First-principles data

Compound & Symmetry & measured & Theory & Result \\
\hline
CuPbTlO$_2$ & P2$_1$/m, #11 & - & r²SCAN+rVV10 & density 8.17 g/cm³; cohesive energy 3.83 eV/atom \\
NaSi2H & P3m1 & - & r2SCAN meta-GGA & density 1.92 g/cm³; energy above competing phases 51 meV/atom; cohesive energy 3.28 eV/atom \\
Th$_4$CsAs$_5$ & R$\bar{3}$m, #166 & - & DFT (PBE) & density 7.78 g/cm³; energy above competing phases 17 meV/atom; cohesive energy 5.27 eV/atom; states at Fermi level 0.37 per eV per atom \\
Cu$_2$ThP$_2$ & P$\bar{3}$m1, #164 & - & r²SCAN+rVV10 & density 7.82 g/cm³; cohesive energy 5.23 eV/atom \\
α-zirconium monosilicide & Pnma, #62 & density = 5.66 g/cm³ (FeB type) & r2SCAN meta-GGA & density 5.61 g/cm³; energy above competing phases -102 meV/atom; cohesive energy 6.16 eV/atom; states at Fermi level 0.22 per eV per atom \\
sodium gadolinium sulfide (NaGdS$_2$) & C2/m, #12 & - & r2SCAN meta-GGA & density 4.43 g/cm³; energy above competing phases 12 meV/atom; cohesive energy 4.84 eV/atom \\
RhYSb & F$\bar{4}$3m, #216 & - & r2SCAN meta-GGA & density 7.52 g/cm³; cohesive energy 5.09 eV/atom; states at Fermi level 0.964 per eV per atom \\
lithium oxybromide (Li$_3$OBr) & Cmcm, #63 & - & r2SCAN meta-GGA & density 2.81 g/cm³; energy above competing phases 75 meV/atom; cohesive energy 3.59 eV/atom \\
TaUO$_5$F & P$\bar{1}$, #2 & - & r2SCAN meta-GGA & density 7.10 g/cm³; cohesive energy 6.79 eV/atom \\
cadmium uranate (CdUO$_4$) & Cmmm, #65 & - & r2SCAN meta-GGA & density 8.05 g/cm³; energy above competing phases -56 meV/atom; cohesive energy 5.64 eV/atom \\
Al$_4$Gd & Imma, #74 & Al4Gd (phase not stated): density = 4.568 g/cm³ (X-ray density) & r2SCAN meta-GGA & density 4.63 g/cm³; energy above competing phases 10 meV/atom; cohesive energy 4.03 eV/atom; states at Fermi level 0.23 per eV per atom \\
NbPtS$_2$ & P$\bar{6}$m2, #187 & - & DFT (PBE) & density 8.31 g/cm³; energy above competing phases 131 meV/atom; cohesive energy 5.41 eV/atom; states at Fermi level 0.37 per eV per atom \\
AlGa$_7$Be$_3$I$_{16}$ & P1, #1 & - & r²SCAN+rVV10 & density 4.48 g/cm³; energy above competing phases 56 meV/atom; cohesive energy 2.68 eV/atom \\
Na2PbCl6 & P-31m & - & r²SCAN+rVV10 & density 3.37 g/cm³; energy above competing phases 63 meV/atom; cohesive energy 2.90 eV/atom \\
RhTh$_3$ & Pnma, #62 & - & r2SCAN meta-GGA & density 11.67 g/cm³; energy above competing phases 35 meV/atom; cohesive energy 6.29 eV/atom; states at Fermi level 1.22 per eV per atom \\
Zn$_2$NaKP$_2$ & P$\bar{3}$m1, #164 & - & r²SCAN+rVV10 & density 3.29 g/cm³; energy above competing phases -1 meV/atom; cohesive energy 2.65 eV/atom \\